Formula, Symmetry, Theory, Result
orthorhombic SrMg5Pd2, No. 71, DFT (r2SCAN), strontium 4d density of states at the Fermi energy per eV per strontium atom 0.96; palladium 4d density of states at the Fermi energy per eV per palladium atom 0.13
Y8CO4N3, R-3m, DFT (r2SCAN), visible light transmittance of a 10 nm film 89 %; width of the energy range where the principal components of Re ε differ in sign 0.00 eV; average interband contribution to Im(ε) in the 800–2500 nm range 0.57
tetragonal Ag15ZnIn4, No. 123, DFT (r2SCAN), average interband contribution to Im(ε) in the 800–2500 nm range 24
tetragonal Tl2AgAsCl6, No. 87, r2SCAN+rVV10, ⟨V_Bader⟩(Tl) 31.5 Å³; ⟨V_Bader⟩(Ag) 17.7 Å³; ⟨V_Bader⟩(As) 13.9 Å³; ⟨V_Bader⟩(Cl) 27.6 Å³
orthorhombic Ag3MnF8, No. 21, r2SCAN+U, manganese electric field gradient (Vzz) 2.97 ×10²¹ V/m²; Mn quadrupolar asymmetry parameter ηQ 0.10; Mn quadrupolar coupling magnitude 23.7 MHz; max. NQR freq. (Mn) 7.11 MHz
orthorhombic Pb2BiInS5, No. 36, r2SCAN+rVV10, In quadrupolar coupling magnitude 162 MHz; max. NQR freq. (In) 25.3 MHz
rhombohedral Sc4CoRh2Zn, No. 166, DFT (r2SCAN), ρλ product along the least favorable axis 33.1 ×10⁻¹⁶ Ω m²
monoclinic Sr8Ga2Sn, No. 12, DFT (r2SCAN), saturation magnetisation μ_0M_s 0.053 T; spin polarization at the Fermi level 90 %
tetragonal LaRh2In, No. 123, DFT (r2SCAN), imaginary dielectric function ε2 (interband only) at 3 eV 14; imaginary dielectric function ε2 (interband only) at 5 eV 11
monoclinic LiZnH3, No. 11, r2SCAN+rVV10 shifted to the HSE06 gap, long-wavelength refractive index 1.93; optical permittivity ε_opt 3.72; optical constant n at 589 nm 1.99; long-wavelength birefringence 0.150; double refraction for 589 nm light 0.173; reciprocal dispersive power 22
monoclinic KInP2O7, No. 14, DFT (r2SCAN), P–O nearest-neighbor distance 1.49 angstrom; In–O nearest-neighbor distance 2.10 angstrom; K–O nearest-neighbor distance 2.73 angstrom
orthorhombic La2UO6, No. 71, DFT (r2SCAN), E_f -3.67 eV per atom